Computed values

1. amorphous InGaZnO4 (cooled at 270 K/ps), Zn atom (neighbours O at 1.95, 2.04 and 2.05 Å; H at 1.61 Å; nearest metal Zn at 2.75 Å; 1.61 Å from the defect) at an O vacancy holding two H (charge 0; as two H on metals; the missing O was bonded to 3 Zn; nearest metals Zn at 1.6 Å, Zn at 2.1 Å, Zn at 2.3 Å, Zn at 3.1 Å and In at 3.7 Å): HSE06 ΔSCF on r2SCAN geometries (remark: not checked against measurements; a learned potential made the glass) Zn 2p chemical shift in binding energy, referenced to the average of all Zn sites in the defect-free film 0.09 eV
2. amorphous SiO2 film surface with an areal OH density of 4.1/nm², reaction [C8H11O2Si]* + Mo(CO)6 → [C8H11O2Si]Mo(CO)5* + CO at a full inhibitor layer of trimethoxy(phenyl)silane (bound by SiPh(OMe)3 + H* → SiC8H11O2* + CH4O; 2.1 per nm²), 1.45 nm² cell: HSE06-D3(BJ)//r2SCAN+rVV10 (remark: not checked against measurements; one patch of a glass that a learned potential made; the slab has a lower form) apparent barrier (transition state vs. separated reactants) 0.64 eV, ΔE‡ (from the adsorbed state) 1.32 eV, ΔE_rxn (separated reactants → adsorbed products) 0.21 eV, energy of the separated products relative to the separated reactants 0.44 eV
3. M-phase (P21/c) HfO2 (010) film with 6 layers of metal ions and vacuum on both sides, with 2 × (O replaced by NH) on each face per 26 Å² cell: one-shot HSE06 on r2SCAN+rVV10 orbitals and geometries (remark: not checked against measurements) specific surface energy (mean of both faces, relative to the crystal and free NH3 and H2O at 0 K) 2.62 J/m^2, relative energy ΔE with the bulk m-phase (P21/c) and isolated NH3 and H2O at 0 K as reference states 719.0 meV per cation, energy of reaction of the bare film with NH3 to release H2O, per O replaced by NH (exothermic if negative) 0.979 eV
4. bare Si(100), with buckled dimers (p(2×2)), reaction SiCl4 → SiCl3* + Cl* (dissociative adsorption), 1.18 nm² cell: r2SCAN+rVV10 length of the new Si-Si bond in the product 2.32 Å, length of the newly formed Cl–Si bond in the product 2.08 angstrom
5. wurtzite AlN with Mg on 8.33% of the cation sites and O on 8.33% of the anion sites, stress-free, one quasi-random Al44Mg4N44O4 cell: PBEsol vL along c at constant D 10.45 km/s
6. Al(CH3CH(CH2)CH3)2Cl adsorbed on the Al/Co-terminated CoAl(110) surface: r2SCAN+rVV10//rev-vdW-DF2 (remark: the same calculation in rev-vdW-DF2 missed its lab check on binding energies; some starts fell apart, so it may be short-lived; the slab's lower magnetic state isn't used) harmonic free energy of adsorption at 10 Pa and 200 °C -0.91 eV, harmonic free energy of adsorption at 10 Pa and 300 °C -0.61 eV, harmonic free energy of adsorption at 10 Pa and 400 °C -0.31 eV
7. the gas-phase ligand exchange Rh(cod)Cp + AlH3 → RhH(cod) + AlH2Cp, cod: 1,5-cyclooctadiene: PW6B95-D3(BJ)//ωB97X-D3(BJ) (remark: not checked against measurements) enthalpy change from reactants to products at 298 K 113.0 kJ/mol
8. tetragonal (P42/nmc) HfO2 with Ba on 3.12% of the cation sites and compensating vacancies on 1.56% of the O sites, clamped to the polar phase's (111) plane at -2% biaxial strain, in its own lowest orientation, one quasi-random Hf31BaO63 cell: r2SCAN+rVV10 (remark: this method missed its lab check; the tetragonal cell is distorted, and is tetragonal only on average) total energy difference with respect to the Pca2_1 ferroelectric film 35.2 meV per formula unit
9. diamond-cubic germanium (Fd-3m), substitutional Mo, net spin 2 μB at charge 0 and 1 μB at charge -1: DD-r2SCAN (remark: the spin is unsure; one charge would lose its carrier to a band) ΔQ (0/-1) 1.15 amu^½ Å, peak atomic displacement for the 0/-1 charge-state pair 0.05 angstrom
10. TaBr2 adsorbate on Al3Ta(110), Al-terminated: r2SCAN+rVV10//rev-vdW-DF2 (remark: the same calculation in rev-vdW-DF2 missed its lab check) formation energy, ΔE_form, using solid Ta, HBr gas and H2 gas as references -2.50 eV
11. isolated Ar⁰–Lu⁰ atom pair, lowest electronic state found, relative to the separate atoms: scalar-relativistic Hartree-Fock (remark: not checked against measurements) interaction potential at an internuclear distance of 1.3 Å 48.14 eV, interaction potential at an internuclear distance of 1.4 Å 34.25 eV, interaction potential at an internuclear distance of 1.5 Å 24.34 eV, interaction potential at an internuclear distance of 1.6 Å 17.29 eV, interaction potential at an internuclear distance of 1.8 Å 8.676 eV, interaction potential at an internuclear distance of 2 Å 4.447 eV
12. F–H bond cleavage in adsorbed HF, leaving F* and H*, on tetragonal MoSi2(112) with Si termination: rev-vdW-DF2 (remark: the surface itself rearranges) breaking F-H bond distance at the TS 1.13 angstrom, TS imaginary mode frequency with a frozen slab (absolute value) 609 cm⁻¹, Q_ads^TS (Bader, net) -0.36 e, ZPE correction to the forward barrier -0.12 eV